DFT results

The reaction HfCl4 → HfCl3* + Cl* at a full inhibitor layer of hexafluoroacetylacetone (enol) (bound by Hhfac + OH* → C5HO2F6* + H2O; 2.5 per nm²), less one molecule per cell, on non-crystalline HfO₂ with 6.7 surface OH groups per square nanometer (cell footprint 1.19 nm², gas pressure set to 10 Pa) was studied in transition-state theory on rev-vdW-DF2//r2SCAN+rVV10 (remark: not checked against measurements; one patch of a glass that a learned potential made; the reference layer relaxed to a lower form; with estimated vibrations), where its Arrhenius activation energy of the reaction from the adsorbed state (250 °C) equals 0.44 eV, its log10 of the rate constant of the reaction from the adsorbed state in s⁻¹ (250 °C) equals 7.8, its log10 of the reverse rate constant in s⁻¹ (250 °C) equals 5.5 and its log10 of the forward rate per site in s⁻¹, ignoring the reverse reaction (250 °C) equals 4.0.

The reaction [C8H17S]* + Mo(CO)6 → [C8H17S]Mo(CO)5* + CO at a full inhibitor layer of 1-octanethiol (bound by OctSH → C8H17S* + ½ H2; 6.1 per nm²) on bare W(110) (1.48 nm² cell, gas at 10 Pa) was studied in transition-state theory on rev-vdW-DF2//r2SCAN+rVV10 (remark: not checked against measurements; from a constrained structure, not a true saddle; with estimated vibrations), where its Arrhenius activation energy of the reaction from the adsorbed state (250 °C) equals 4.78 eV, its log10 of the rate constant of the reaction from the adsorbed state in s⁻¹ (250 °C) equals -36.1 and its log10 of the reaction probability per collision (250 °C) equals -51.2.

The reaction O-H* + Ru(tmm)(CO)3 → O-Ru(CO)3(tmm·H)* (Ru(tmm)(CO)3 = tricarbonyl(trimethylenemethane)ruthenium) at a full inhibitor layer of (dimethylamino)dimethyl(octyl)silane (bound by SiMe2(nOct)(NMe2) + H* → SiC10H23* + C2H7N; 2.8 per nm²), less one molecule per cell, on non-crystalline SiO₂ with 4.1 surface OH groups per square nanometer (cell footprint 1.45 nm², gas pressure set to 10 Pa) was studied in transition-state theory on optB88-vdW//r2SCAN+rVV10 (remark: not checked against measurements; one patch of a glass that a learned potential made; the reference layer relaxed to a lower form; the slab has a lower form; with estimated vibrations), where its Arrhenius activation energy of the reaction from the adsorbed state (250 °C) equals 1.60 eV, its log10 of the rate constant of the reaction from the adsorbed state in s⁻¹ (250 °C) equals -3.4, its log10 of the reverse rate constant in s⁻¹ (250 °C) equals 0.2 and its log10 of the forward rate per site in s⁻¹, ignoring the reverse reaction (250 °C) equals -8.8.

Within transition-state theory on rev-vdW-DF2//r2SCAN+rVV10, the reaction SiH2(NEt2)2 → C8H21N2Si* + H* (by C-H scission; SiH2(NEt2)2 = bis(diethylamino)silane) at a full inhibitor layer of aniline (bound by aniline → C6H6N* + ½ H2; 5.4 per nm²), less one molecule per cell, on bare copper(111) (cell footprint 1.48 nm², gas pressure set to 10 Pa) (remark: not checked against measurements; with estimated vibrations) is found to have a Arrhenius activation energy of the reaction from the adsorbed state (250 °C) of 2.21 eV, a log10 of the rate constant of the reaction from the adsorbed state in s⁻¹ (250 °C) of -9.1, a log10 of the reverse rate constant in s⁻¹ (250 °C) of 9.4 and a log10 of the reaction probability per collision (250 °C) of -23.9.

The reaction C2H5O* + H2 → EtOH + H* at a full inhibitor layer of ethanol (bound by EtOH + OH* → C2H5O* + H2O; 3.4 per nm²) on model native oxide of W: a-WO₃, 4.1 OH nm⁻² (cell footprint 1.46 nm², gas pressure set to 10 Pa) was studied in transition-state theory on ωB97M-V//r2SCAN+rVV10 (remark: r2SCAN+rVV10 missed its lab check on layers' densities and losses; one patch of a glass that a learned potential made), where its Arrhenius activation energy of the reaction from the adsorbed state (250 °C) equals 2.15 eV, its log10 of the rate constant of the reaction from the adsorbed state in s⁻¹ (250 °C) equals -10.4, its log10 of the reverse rate constant in s⁻¹ (250 °C) equals 3.5 and its log10 of the reaction probability per collision (250 °C) equals -22.8.

Within transition-state theory on r2SCAN+rVV10, the reaction [C6H6N]* + TiBr4 → Br* + [C6H6N]TiBr3 at a full inhibitor layer of aniline (bound by aniline → C6H6N* + ½ H2; 4.5 per nm²) on clean TiN(100) surface (cell footprint 1.78 nm², gas pressure set to 10 Pa) (remark: not checked against measurements; with estimated vibrations) is found to have a Arrhenius activation energy of the reaction from the adsorbed state (400 °C) of 1.91 eV, a log10 of the prefactor of the reaction from the adsorbed state in s⁻¹ (400 °C) of 12.0, a log10 of the rate constant of the reaction from the adsorbed state in s⁻¹ (400 °C) of -2.2 and a log10 of the reaction probability per collision (400 °C) of -16.6.

The reaction TiBr4 → TiBr3* + Br* at a full inhibitor layer of (dimethylamino)trimethylsilane (bound by SiMe3(NMe2) → SiC5H14N* + ½ H2; 1.9 per nm²) on bare Ru(0001) (1.57 nm² cell, gas at 10 Pa) was studied in transition-state theory on rev-vdW-DF2//r2SCAN+rVV10 (remark: not checked against measurements; from a constrained structure, not a true saddle; the adsorbed precursor is ionized, so this holds only at about one per cell; the inhibitors move aside, over an unknown barrier; the top may be a constrained point on the way into the layer; with estimated vibrations), where its Arrhenius activation energy of the reaction from the adsorbed state (400 °C) equals 0.37 eV, its log10 of the rate constant of the reaction from the adsorbed state in s⁻¹ (400 °C) equals 10.0 and its log10 of the forward rate per site in s⁻¹, ignoring the reverse reaction (400 °C) equals 1.0.

The reaction O-H* + RuO4 → O-RuO3(OH)* on non-crystalline Al₂O₃ with 7.2 surface OH groups per square nanometer (cell footprint 1.11 nm², gas pressure set to 10 Pa) was studied in transition-state theory on r2SCAN+rVV10 (remark: this method missed its lab check on sticking probabilities; includes a surface proton's move; one patch of a glass that a learned potential made; the slab has a lower form), where its Arrhenius activation energy of the reaction from the adsorbed state (250 °C) equals 1.55 eV, its log10 of the rate constant of the reaction from the adsorbed state in s⁻¹ (250 °C) equals -3.1 and its log10 of the forward rate per site in s⁻¹, ignoring the reverse reaction (250 °C) equals -6.8.